Computed values

Task: estimate the GGA-PBEsol result for polar orthorhombic (Pca21) HfO2 with Y on 12.5% of the cation sites and compensating vacancies on 3.12% of the O sites ((001) film at 0% biaxial strain, one quasi-random Hf28Y4O62 cell, lowest unconstrained path found for polarization reversal in 32 formula units) (remark: not checked against measurements; its saddle is one of uniform reversal).
Answer: switching barrier E_b 34.7 meV per formula unit

Q: What does r2SCAN with half a core hole give for an O atom (neighbours Ga at 1.90 Å (which has 4 O), Zn at 1.96 Å (4 O), Zn at 2.02 Å (4 O), In at 2.42 Å (5 O)) in amorphous oxide with a metal composition of In:Ga:Zn = 2:1:2 (pristine, quenched model 7, 1 eV broadening, energies calibrated against the measured ZnO peak) (remark: such values missed their lab check; a learned potential made the glass)?
A: The O K-edge onset energy (σ = 0.25 Mb) is 531.95 eV, the center of mass of the O K-edge XAS spectrum between 528 and 548 eV is 538.79 eV, the E_peak (O K-edge XAS, peak 1 of 2) is 534.5 eV and the absorption peak position E_peak at the O K edge (peak 2 of 2) is 537.9 eV.

Task: estimate the LAK on r2SCAN geometries result for a Zn atom (with a share of the trapped electrons; neighbours O at 1.92, 1.99 and 2.00 Å; nearest metal Zn at 2.55 Å; 1.64 Å from the defect) at an O vacancy (charge 0; the missing O was bonded to 1 Ga and 3 Zn; nearest metals Zn at 1.6 Å, Zn at 1.6 Å, Zn at 1.9 Å, Ga at 2.2 Å and Ga at 3.2 Å) in amorphous Ga-Zn oxide (Ga:Zn = 1:1) (remark: such values missed their lab check; a learned potential made the glass).
Answer: ⁶⁷Zn C_Q -14.8 MHz and asymmetry parameter of the nuclear quadrupole interaction 0.43

Q: What does r²SCAN give for an O atom (bonded to 1 In and 2 Ga; 2.55 Å from the defect) at an O vacancy with one H 2.1 Å away (charge -1; as H on metal; the missing O was bonded to 2 Ga and 1 Zn; the metals nearest to the vacant site are Ga at 1.4 Å, Ga at 1.4 Å, Zn at 1.9 Å, Ga at 3.8 Å and In at 3.8 Å) in low-density amorphous structure of InGaZnO₄ at 5.24 grams per cubic centimetre (remark: such values missed their lab check; a learned potential made the glass; metals trap two of the electrons, and in HSE06 such forms are almost never as stable as charge +1)?
A: The ¹⁷O QCC (C_Q) is 5.13 MHz and the asymmetry parameter of the nuclear quadrupole interaction is 0.36.

Q: What does RPBE//rev-vdW-DF2 give for RuCl₂(CO)₃ adsorbed on Ru(0001) already carrying 13.8 Al adatoms per square nanometre (cell cross-section 1.02 nm^2) (remark: the same calculation in rev-vdW-DF2 missed its lab check on clean surfaces; an adsorbed state may be short-lived; it may split as it lands)?
A: The adsorption energy E_ads (negative = bound) is -1.86 eV and the change in adsorption energy relative to the clean surface (positive = weaker binding) is 0.84 eV.

Task: estimate the HSE06 on r2SCAN geometries result for an O atom (bonded to 2 In and 2 Zn; 3.26 Å from the defect) at an O vacancy (charge +2; the missing O was bonded to 2 In and 2 Zn; nearest metals Zn at 2.1 Å, Zn at 2.2 Å, In at 2.3 Å, In at 2.8 Å and In at 3.3 Å) in amorphous In-Zn oxide (In:Zn = 1:1) (remark: such values missed their lab check; a learned potential made the glass).
Answer: ¹⁷O QCC (C_Q) -3.02 MHz

Q: What does PBE0-D3(BJ)/SMD//B3LYP-D4 give for the aqueous cleavage of the Si-C bond of Si(OH)3-C6H5 (a cluster model of a low-k film, as made or after a plasma) by HF2⁻ (3 further explicit waters, etchant at 1 mol/L, associative path) (remark: this method missed its lab check)?
A: The ΔG‡ at 25 °C (maximum rise in G from the reactants or any prior minimum) is 122.8 kJ/mol and the log10 of the per-bond transition state theory rate in s⁻¹ at 25 °C in 1 M etchant is -8.7.

Task: estimate the rev-vdW-DF2 result for the reaction Ti(CH3CH(CH3)O)* → Ti(CH3C(CH3)O)* + H* on Si/Ti-terminated Ti5Si3(0001) (remark: this method missed its lab check; the program warned about an electronic state).
Answer: forward barrier E_a,fwd, referenced to the adsorbed reactant 0.34 eV

Q: What does ωB97M-V//ωB97X-D3(BJ) give for the gas-phase dissociation PH(NMe2)⁺ → PH + NMe2⁺ (rearranged) (remark: not checked against measurements)?
A: The D(0 K) is 2.11 eV.

Task: estimate the r²SCAN result for sodium diffusion by exchange with a vacancy in TaB₂ (P6/mmm) (on the Ta sublattice, in a pair with one Ta vacancy) (remark: not checked against measurements; the ideal crystal is unstable in this method; a structure wasn't relaxed in its final electronic state).
Answer: vacancy–solute binding energy, positive for attraction 0.00 eV

Task: estimate the r2SCAN+rVV10 result for the Wᵢ defect in alpha-MoO₃ (remark: the spin is unsure; a lower state may be missing; this charge state isn't settled).
Answer: W site-projected magnetic moment inside the PAW augmentation sphere, defect charge +5 0.00 Bohr magnetons and W site-projected magnetic moment inside the PAW augmentation sphere, defect charge +3 0.00 Bohr magnetons

Q: What does GGA-PBEsol give for tetragonal HfO₂:Mg,Mo (P42/nmc, 3.12% Mg and 3.12% Mo relative to all cations) (stress-free, Hf₃₀MgMoO₆₄ SQS supercell, one configuration) (remark: the same calculation in r2SCAN+rVV10 missed its lab check)?
A: The relative energy with respect to the ferroelectric Pca2_1 phase is 49.5 meV per formula unit.

Q: What does HISS give for an As vacancy near the interface of pseudomorphic In0.5Ga0.5P on GaAs(001) (7.7 Å into the GaAs from interface 1, at a site bonded to 4 Ga) (remark: one site in one model; shallow levels aren't counted; the defect moves or rebonds away from this site)?
A: The q(E_F = E_VBM), GaAs is 3 e and the stable charge q at the GaAs conduction-band edge Fermi level position is -3 e.

Q: What does HSE give for Gd on Y's site in YAl3N4 (Cm) (an ordered alloy, with the pure elements as reservoirs) (remark: a hybrid suits this metal reservoir poorly; the guest's 4f shell is frozen; not checked against measurements)?
A: The formation energy ΔE_f with the Fermi level at the center of the bandgap is 0.53 eV, the lowest-formation-energy charge state at midgap is 0.00 e and the E_f(q = 0, E_F = E_VBM) is 0.53 eV.

Q: What does r2SCAN+rVV10 give for Zr(NEtMe)4 adsorbed on Ge(100)-(2×1), with one OH and one H on each dimer, and every OH on the same side of the row (coverage 0.39 per nm², intact) (remark: at best metastable, as a reacted form is lower in r2SCAN+rVV10)?
A: The adsorbate charge state from Bader charge analysis (net charge, electron gain negative) is 0.06 e and the VL shift upon adsorption is 0.04 eV.

Q: What does transition-state theory on RPBE//r2SCAN+rVV10 give for the etch step (*NH)2(*O)SiF + HF(g) + NH3(g) → (*NH)(*O)SiF2···*NH2 + NH3(g) (HF adding across the Si-N back bond, with NH3 as the proton's relay; NH in place of two of the site's O neighbours) on OH-terminated α-cristobalite SiO₂(101) (4.9 single silanols/nm²) (1.63 nm^2 surface supercell) (remark: r2SCAN+rVV10 missed its lab check on barriers; a higher saddle may lie on the way; the products lie above the transition state; the saddle covers only a later part of the step; this method's largest rise lies between other states)?
A: The base-10 logarithm of the forward rate constant in s⁻¹ at 25 °C, with the adsorbed state as the initial state is 2.3, the base-10 logarithm of the forward rate constant in s⁻¹ at 250 °C, with the adsorbed state as the initial state is 6.8 and the base-10 logarithm of the forward rate constant in s⁻¹ at 600 °C, with the adsorbed state as the initial state is 9.2.

Q: What does r²SCAN give for diffusion of the pair of substitutional Si and a vacancy on Al sites along the Σ11 (113)[1-10] symmetric tilt grain boundary in L12 Al3Sc (remark: not checked against measurements)?
A: The point-defect segregation energy from bulk Al₃Sc (negative if exothermic) is -0.17 eV.

Q: What does r²SCAN give for the S_O defect in quartz-type GeO₂ (total magnetic moment 1 μB for q = +1 and 0 μB for q = 0) (remark: the same atoms are lower as another defect; such barriers missed their lab check, and real ones can be far lower)?
A: The classical barrier to electron trapping by the defect in charge state +1, from configuration-coordinate curves is 1.66 eV, the ΔE_b for e⁻ capture (Marcus), initial charge state +1 is 1.95 eV, the E_b,p (classical, CC diagram, q = 0 before capture) is 0.00 eV and the nonradiative hole capture barrier in the Marcus approximation, charge state 0 before capture is 0.00 eV.

Task: estimate the HSE06-D3(BJ)//r2SCAN+rVV10 result for the reaction Cr(HCOO)3* + 3 H* (on O) → Cr vacancy holding 3 H + Cr(HCOO)3(g) at a top Cr atom (originally bonded to 5 O) on clean Cr₂O₃(011̄2) surface (1.32 nm^2 surface supercell) (remark: not checked against measurements; a state may be metastable; the last uptake includes an O atom's return to its site).
Answer: etch product desorption energy 5.58 eV

Q: What does B3LYP-D4/C-PCM give for the second intermediate in the aqueous cleavage of the Si-P bond of SiF3-PH2 (a cluster model of phosphorus-doped silicon) by OH⁻ (3 further explicit waters, etchant at 1 mol/L, associative path; at this point: with the bond broken and a new group on the center)?
A: The d(Si–P) for the bond to the leaving group is 4.159 angstrom, the Si–O distance to the incoming group is 1.576 angstrom and the entering group–reaction centre–leaving group bond angle is 36 deg.

Task: estimate the r2SCAN-D4//ωB97X-D3(BJ) result for the gas-phase protolysis SnCl2 + CH3C(O)OH → Sn(CH3C(O)O)Cl + HCl (remark: the same calculation in ωB97M-V missed its lab check on activation energies).
Answer: enthalpy barrier at 298 K with respect to the free reactants on the singlet potential energy surface -8.6 kJ/mol

Q: What does RPBE give for the Hᵢ-V_S associate in 2H-MoS₂ (P6₃/mmc) (2H, expt. lattice, q = +1, defect point group C_3v)?
A: The mean separation of the defect's hydrogen atom from 3 neighbouring molybdenum atoms is 2.048 angstrom.

Task: estimate the ωB97M-V with measured sublimation enthalpies result for the reaction 1/2 [CoCl2]2(g) + Si2Cl6(g) → Co(s) + 2 SiCl4(g) (remark: this method missed its lab check).
Answer: heat of reaction at 298 K (ΔH) -2.01 eV

Q: What does PBEsol ΔSCF on r2SCAN geometries give for C on Al's site next to Si on Al's site in alpha-Al2O3 (R-3c) (charge 0, atom: Si with 6 O at 1.76 to 1.87 Å, part of the defect) (remark: such values missed their lab check; the frozen core may make Si's shifts 10 to 20% too large)?
A: The Si 2p core-level binding energy shift relative to substitutional Si on the Al site in charge state +1 is -0.91 eV.